Calculated properties

According to r²SCAN+rVV10//rev-vdW-DF2, splitting of Hf(CH₃O)* into Hf* and CH₃O* on Si-terminated HfSi(210), indexed with b < c < a (remark: the same calculation in rev-vdW-DF2 missed its lab check; the saddle has no imaginary mode on a rigid slab) has an E_a from the adsorbed reactant of 1.58 eV.
According to r²SCAN+rVV10//rev-vdW-DF2, the reaction NH3* → NH2* + H* on Ru(0001) precovered with 1.9 (MeCp) per nm² (1.59 nm² cell) (remark: the same calculation in rev-vdW-DF2 missed its lab check on clean surfaces' barriers) has an E_a from the adsorbed reactant of 1.08 eV and a reverse barrier referenced to the products adsorbed separately of 1.54 eV.
According to RPBE//rev-vdW-DF2, the reaction HCOOH* → CHOH* + O* on Ir(211) precovered with 12.8 F per nm² (1.09 nm² cell) (remark: the layer rearranges into a higher form than its reference, and a lower one may exist; the barrier may be too low, as DFT didn't follow the whole path) has an E_a from the adsorbed reactant of 2.88 eV, a reverse barrier referenced to the products adsorbed separately of 2.21 eV, an E_a,app (from the gas-phase reactant) of 2.66 eV and a change in transition-state energy from the clean surface, with both energies relative to the gas of 2.26 eV.
According to rev-vdW-DF2, the reaction Hf(cyclo[CCHCHCHCH])Cp(NH)Cl* → Hf(cyclo[CCHCHCHCH])(NH)Cl* + (Cp)* on Hf/N-terminated HfN(100) (remark: this method missed its lab check) has an E_a from the adsorbed reactant of 1.48 eV.
According to rev-vdW-DF2, the reaction Rh(EtCp)(CO)2* → Rh(CO)2* + (EtCp)* on Rh(111) precovered with 7.6 CO per nm² (1.57 nm² surface supercell) (remark: this method missed its lab check on clean surfaces' barriers; only an estimate, as no saddle converged) has an E_a from the adsorbed reactant of 2.97 eV and a change in transition-state energy from the clean surface, with both energies relative to the gas of 3.07 eV.
According to r²SCAN+rVV10//rev-vdW-DF2, the dissociation of adsorbed SiBrCl₂ into adsorbed SiCl₂ and adsorbed Br on the Si-terminated (021) surface of ZrSi₂ (c < a < b setting) (remark: the same calculation in rev-vdW-DF2 missed its lab check) has an E_a from the adsorbed reactant of 0.39 eV.
According to r²SCAN+rVV10//rev-vdW-DF2, SiCl₂OC(CH₃)(CHC(CH₃)(O))* → SiClOC(CH₃)(CHC(CH₃)(O))* + Cl* on Co/Si-terminated CoSi₂(110) (remark: the same calculation in rev-vdW-DF2 missed its lab check) has an E_a from the adsorbed reactant of 0.27 eV.
According to r²SCAN+rVV10//rev-vdW-DF2, the reaction Ni(iPr-dad)2* → Ni(CH3CH(CH3)NCHCHNC(CH3)CH3)(iPr-dad)* + H* on Al-terminated Ni2Al3(10-11) (iPr-dad: 1,4-diisopropyl-1,4-diazabutadiene) (remark: the same calculation in rev-vdW-DF2 missed its lab check; a reactant or product has no intact minimum) has an E_a from the adsorbed reactant of 1.19 eV and an E_a,app (from the gas-phase reactant) of -1.49 eV.